{"compound": "ZrSiO4", "space_group": "I41/amd", "system": "(110) surface, 9.4 Å film", "method": "DFT (r2SCAN)", "surface energy per unit area [J m⁻²]": 1.42}
{"compound": "MgPb", "space_group": "P4/mmm", "system": "(110) surface, 15.7 Å film", "method": "DFT-LDA", "surface energy per unit area [J m⁻²]": 0.59}
{"compound": "Ti2CN(110) surface", "space_group": "P4/mmm, #123", "system": "10.6-Å-thick slab", "method": "DFT (PBEsol)", "surface energy per unit area [J m⁻²]": 1.68}
{"compound": "cubic AlP(110) surface", "system": "7.7-Å-thick slab", "method": "DFT-LDA", "remark": "doubtful: it includes the strain energy of another functional's geometry", "surface energy per unit area [J m⁻²]": 1.07}
{"compound": "Si2CGe(100) surface", "space_group": "Pmn2_1, #31", "system": "8.4-Å-thick slab", "method": "PET-OMat-S (machine-learned potential)", "surface energy per unit area [J m⁻²]": 0.60}
{"compound": "B1 LaSe(110) surface", "system": "6.3-Å-thick slab", "method": "MACE-MPA-0 (machine-learned potential)", "surface energy per unit area [J m⁻²]": 0.81}
{"compound": "In2AlAs3(100) surface", "space_group": "I-4m2, #119", "system": "6.4-Å-thick slab", "method": "MACE-MPA-0 (machine-learned potential)", "surface energy per unit area [J m⁻²]": 0.52}
{"compound": "Fe2SiP(010) surface", "space_group": "Pmc2_1, #26", "system": "17.7-Å-thick slab", "method": "DFT (PBE)", "remark": "doubtful: it includes the strain energy of another functional's geometry", "surface energy per unit area [J m⁻²]": 3.42}
{"compound": "CoNi2Si6(100) surface", "space_group": "I4/mmm, #139", "system": "7.6-Å-thick slab", "method": "DFT-LDA", "remark": "doubtful: it includes the strain energy of another functional's geometry", "surface energy per unit area [J m⁻²]": 1.77}
{"compound": "YAlO3", "space_group": "R-3c", "system": "(11-20) surface, 5.3 Å film", "method": "DFT-LDA", "remark": "doubtful: it includes the strain energy of another functional's geometry", "surface energy per unit area [J m⁻²]": 1.68}
{"compound": "rosiaite-type CaSb2O6(11-20) surface", "system": "5.3-Å-thick slab", "method": "PBE+D3", "remark": "doubtful: it includes the strain energy of another functional's geometry", "surface energy per unit area [J m⁻²]": 1.42}
{"compound": "MnNbC2(10-10) surface", "space_group": "P6_3/mmc, #194", "system": "4.9-Å-thick slab", "method": "DFT (r2SCAN)", "remark": "doubtful: it includes the strain energy of another functional's geometry", "surface energy per unit area [J m⁻²]": 2.02}
{"compound": "LaY", "space_group": "P-6m2", "system": "(11-20) surface, 9.0 Å film", "method": "DFT (PBEsol)", "surface energy per unit area [J m⁻²]": 0.97}
{"compound": "InSb-I(110) surface", "system": "11.7-Å-thick slab", "method": "revPBE", "remark": "doubtful: it includes the strain energy of another functional's geometry", "surface energy per unit area [J m⁻²]": 0.29}
{"compound": "AlSb(110) surface", "space_group": "F-43m, #216", "system": "4.4-Å-thick slab", "method": "SevenNet-l3i5+D3(BJ) (machine-learned potential)", "surface energy per unit area [J m⁻²]": 0.63}
{"compound": "ordered Mg0.5Cd0.5Te(11-20) surface", "space_group": "R3m, #160", "system": "9.3-Å-thick slab", "method": "DFT (PBEsol)", "surface energy per unit area [J m⁻²]": 0.34}
{"compound": "TaWMo(100) surface", "space_group": "Fmm2, #42", "system": "6.3-Å-thick slab", "method": "DFT (PBE)", "surface energy per unit area [J m⁻²]": 3.73}
{"compound": "TiNiGa(10-10) surface", "space_group": "P-62m, #189", "system": "11.6-Å-thick slab", "method": "PET-OMat-S (machine-learned potential)", "surface energy per unit area [J m⁻²]": 2.11}
{"compound": "PdTe2(10-10) surface", "space_group": "P-3m1, #164", "system": "14.1-Å-thick slab", "method": "DFT (PBEsol)", "remark": "doubtful: it includes the strain energy of another functional's geometry", "surface energy per unit area [J m⁻²]": 0.63}
{"compound": "Mn3Ir(0001) surface", "space_group": "P6_3/mmc, #194", "system": "4.0-Å-thick slab", "method": "DFT (r2SCAN)", "remark": "doubtful: it includes the strain energy of another functional's geometry", "surface energy per unit area [J m⁻²]": 2.76}
{"compound": "monteponite (CdO)", "system": "(001) slab, 14.1-Å-thick slab", "method": "DFT-LDA", "surface energy per unit area [J m⁻²]": 0.95, "measured": "CdO (Fm-3m): mean surface energy 0.5 J/m² (rough surface enthalpy from heat of dissolution of powder, heat of solution calorimetry)"}
{"compound": "HfTiN", "space_group": "Pmn21", "system": "(010) surface, 10.4 Å film", "method": "DFT (PBE)", "surface energy per unit area [J m⁻²]": 2.69}
{"compound": "InAlAsSb", "space_group": "P3m1", "system": "(11-20) surface, 6.5 Å film", "method": "MACE-MPA-0 (machine-learned potential)", "surface energy per unit area [J m⁻²]": 0.42}
{"compound": "YAl4N5", "space_group": "C2/m", "system": "(100) surface, 17.4 Å film", "method": "DFT (PBEsol)", "surface energy per unit area [J m⁻²]": 2.71}
{"compound": "Pt2Si3(0001) surface", "space_group": "P6_3/mmc, #194", "system": "18.2-Å-thick slab", "method": "DFT (PBEsol)", "remark": "doubtful: it includes the strain energy of another functional's geometry", "surface energy per unit area [J m⁻²]": 1.31}
{"compound": "InGa2As3", "space_group": "Cmc21", "system": "(010) surface, 7.1 Å film", "method": "DFT (r2SCAN)", "surface energy per unit area [J m⁻²]": 0.55}
{"compound": "ThOSe", "space_group": "P4/nmm", "system": "(100) surface, 8.0 Å film", "method": "r2SCAN+rVV10", "remark": "doubtful: it includes the strain energy of another functional's geometry", "surface energy per unit area [J m⁻²]": 1.26}
{"compound": "ScTaO4", "space_group": "I41md", "system": "(110) surface, 9.5 Å film", "method": "DFT (PBE)", "remark": "doubtful: it includes the strain energy of another functional's geometry", "surface energy per unit area [J m⁻²]": 0.93}
{"compound": "tetragonal ZrO2(100) surface", "system": "7.2-Å-thick slab", "method": "DFT (PBEsol)", "remark": "doubtful: it includes the strain energy of another functional's geometry", "surface energy per unit area [J m⁻²]": 1.07, "measured": "ZrO2 (tetragonal, P42/nmc): mean surface energy 0.9 J/m² (nanostructure, surface enthalpy, nanocrystalline samples, area from XRD crystallite size, oxide melt solution calorimetry)"}
{"compound": "CdHgSTe", "space_group": "R3m", "system": "(11-20) surface, 8.7 Å film", "method": "DFT (r2SCAN)", "surface energy per unit area [J m⁻²]": 0.16}
{"compound": "tetrataenite (FeNi)", "system": "(110) slab, 3.5-Å-thick slab", "method": "MEAM (force field)", "surface energy per unit area [J m⁻²]": 2.06}
{"compound": "cubic CdS(110) surface", "space_group": "F-43m, #216", "system": "8.3-Å-thick slab", "method": "WC", "surface energy per unit area [J m⁻²]": 0.47}